DFT results

r²SCAN predicts that Li2BeGeS4 (I-4, no. 82) has a formation energy of -1.09 eV/atom.

r2SCAN+U predicts that Rb2LiCoF6 (Immm, no. 71) has a formation energy of -2.78 eV/atom.

r2SCAN+rVV10 predicts that ordered Cs0.5Rb0.5YbP (P4mm, no. 99) has a formation energy of -0.97 eV/atom.

r²SCAN predicts that CaPd6As4 (P-6m2, no. 187) has a formation energy of -0.56 eV/atom.

r²SCAN gives CaRuPtSi2 (I-4m2) a formation energy of -0.95 eV/atom.

r²SCAN predicts that Ti2CoAs (P21/m) has a formation energy of -0.67 eV/atom.

r2SCAN+rVV10 gives TlReOBr4 (C2/m, no. 12) a formation energy of -0.85 eV/atom.

r²SCAN predicts that Li3LaU2Se6 (C2/m, no. 12) has a formation energy of -1.71 eV/atom.

r²SCAN gives CeMg2Ag4 (I4/mmm, no. 139) a formation energy of -0.23 eV/atom.

r²SCAN gives potassium octahydrotriborate (KB3H8) (Cmcm, no. 63) a formation energy of -0.26 eV/atom.

r²SCAN predicts that Sc4AlC2Bi (P-6m2) has a formation energy of -0.65 eV/atom.

r2SCAN+rVV10 gives C5H8ClN3 (C2/m) a formation energy of -0.25 eV/atom.

r²SCAN predicts that YCuAuIn (F-43m, no. 216) has a formation energy of -0.55 eV/atom.

r2SCAN+rVV10 predicts that CsCd4P3 (P4/mmm) has a formation energy of -0.29 eV/atom.

r²SCAN predicts that Ti2VAl (Cmcm) has a formation energy of -0.29 eV/atom.

r2SCAN+rVV10 predicts that K2TiSb2Se6 (C2/m, no. 12) has a formation energy of -0.93 eV/atom.

r²SCAN gives Ti6MoFe5 (Cmmm, no. 65) a formation energy of -0.16 eV/atom.

r²SCAN gives Rb2ReF6 (P-3m1) a formation energy of -2.78 eV/atom.

r2SCAN+rVV10 predicts that BaMnP2Se8 (P-3, no. 147) has a formation energy of -0.61 eV/atom.

r2SCAN+rVV10 predicts that Cs3RbZn2Cl8 (P-3m1) has a formation energy of -1.98 eV/atom.

r²SCAN predicts that Mg3AlSn2 (Cmmm, no. 65) has a formation energy of -0.05 eV/atom.

r²SCAN gives Pd2Ag3Au (P-3m1, no. 164) a formation energy of -0.09 eV/atom.

r²SCAN gives ZnGaAl14 (Amm2, no. 38) a formation energy of 0.03 eV/atom.

r²SCAN gives SrRhF5 (C2/c, no. 15) a formation energy of -2.82 eV/atom.

r²SCAN gives Ba3AgGa (C2/m, no. 12) a formation energy of -0.26 eV/atom.

r2SCAN+rVV10 gives Ca6PN2I3 (C2/m, no. 12) a formation energy of -1.48 eV/atom.

r²SCAN gives Rb2C3O3N3H (Cmcm, no. 63) a formation energy of -1.02 eV/atom.

r²SCAN gives ordered Ta1.5Nb1.5Ru (Immm, no. 71) a formation energy of -0.27 eV/atom.

r²SCAN predicts that Zr2Zn2Al (Cmmm, no. 65) has a formation energy of -0.43 eV/atom.

r²SCAN predicts that Sr2AgGa4Al3 (P-4m2, no. 115) has a formation energy of -0.39 eV/atom.

r²SCAN predicts that Cd5(AsO4)3Cl (P63/m, no. 176) has a formation energy of -1.45 eV/atom.

r²SCAN gives K2PdF8 (C2/m, no. 12) a formation energy of -1.82 eV/atom.